Simulation summary

At the HSE level, Rh3PtAl4 [Pmmm] shows a formation energy of -1.3 eV per atom. At the r²SCAN level, tetragonal MoAg4 [I4/mmm] shows a formation energy of 0.3 eV per atom. According to MACE-MPA-0 (machine-learned potential), tetragonal LaPtAsO [P4/nmm] has a formation energy of -1.9 eV per atom. At the BEEF-vdW level, rhombohedral ZnIrH6 [R-3] (remark: doubtful: it includes the strain energy of another functional's geometry) shows a formation energy of 0.4 eV per atom. At the GGA-PBEsol level, monoclinic Y3Cd4Al2 [C2/m] shows a formation energy of -0.4 eV per atom. At the PET-MAD-S 1.6 (machine-learned potential) level, NaGaTe2 [I4/mcm] shows a formation energy of -0.7 eV per atom. According to OFR2, Mn6RuPd [Pm-3] (remark: not the ground state; doubtful: it includes the strain energy of another functional's geometry) has a formation energy of 0.3 eV per atom. At the optB88-vdW level, RuIrCu2Al2 [Fmm2] shows a formation energy of -0.1 eV per atom. According to HSE, cubic Sc2GeO4 [Fd-3m] has a formation energy of -2.8 eV per atom. According to PET-OMat-S (machine-learned potential), hexagonal Mo3InC2 [P63/mmc] has a formation energy of 0.0 eV per atom. At the vdW-DF level, trigonal NbReS3Se [P3m1] (remark: doubtful: it includes the strain energy of another functional's geometry) shows a formation energy of -0.6 eV per atom. At the SevenNet-l3i5 (machine-learned potential) level, IrPt2CoAl4 [Cmmm] shows a formation energy of -0.9 eV per atom. At the revTPSS level, tetragonal CdHg4Se5 [I-4] shows a formation energy of -0.2 eV per atom. At the RPA@r²SCAN level, tetragonal TiW4 [I4/m] shows a formation energy of 0.0 eV per atom. At the SevenNet-0 (machine-learned potential) level, tetragonal Sc3Ga [I4/mmm] (remark: doubtful: it relaxed to a cell whose proportions differ from the given one's by over 8%) shows a formation energy of -0.3 eV per atom. According to PET-OMat-S (machine-learned potential), NiB4 [R-3m] has a formation energy of 0.0 eV per atom. At the GGA-PBEsol level, tetragonal BaSr2Lu2O6 [I4/mmm] shows a formation energy of -3.0 eV per atom. At the MS2 level, tetragonal MgAgP [P4/nmm] shows a formation energy of -0.3 eV per atom. At the GGA-PBEsol level, orthorhombic BaSr4Sc [Amm2] shows a formation energy of 0.2 eV per atom. At the vdW-DF-cx level, CoNiCl6 [P-31m] shows a formation energy of -0.9 eV per atom. According to r²SCAN+rVV10, orthorhombic Hf2FeSi [Pmmn] (remark: doubtful: it includes the strain energy of another functional's geometry) has a formation energy of -0.5 eV per atom. At the GGA-PBEsol level, tetragonal LaCr12 [I4/mmm] shows a formation energy of 0.3 eV per atom. According to MS2, orthorhombic YSeCl [Pmmn] (remark: doubtful: it includes the strain energy of another functional's geometry) has a formation energy of -2.2 eV per atom. At the rev-vdW-DF2 level, TiSnPtSe6 [R3] shows a formation energy of -0.6 eV per atom. According to HSE, rhombohedral Zn3InAlSe6 [R3] has a formation energy of -0.8 eV per atom. At the LAK level, rhombohedral Sb6WO12 [R-3] (remark: doubtful: it includes the strain energy of another functional's geometry) shows a formation energy of -1.7 eV per atom. According to LDA, AlIn3N3As [Pm] (remark: doubtful: it includes the strain energy of another functional's geometry) has a formation energy of -0.3 eV per atom. According to OFR2, trigonal HfZrTiSe6 [P312] (remark: doubtful: it includes the strain energy of another functional's geometry) has a formation energy of -1.4 eV per atom. According to SCAN, rhombohedral FePdF6 [R-3] (remark: doubtful: it includes the strain energy of another functional's geometry) has a formation energy of -2.0 eV per atom. At the HSE level, hexagonal RbKBa2Sb2 [P-6m2] (remark: doubtful: it includes the strain energy of another functional's geometry) shows a formation energy of -0.9 eV per atom. According to GGA-PBEsol, tetragonal Cu2InMnSe4 [I-42m] has a formation energy of -0.3 eV per atom. At the SevenNet-l3i5 (machine-learned potential) level, hexagonal Hf2N2Se [P63/mmc] shows a formation energy of -1.7 eV per atom.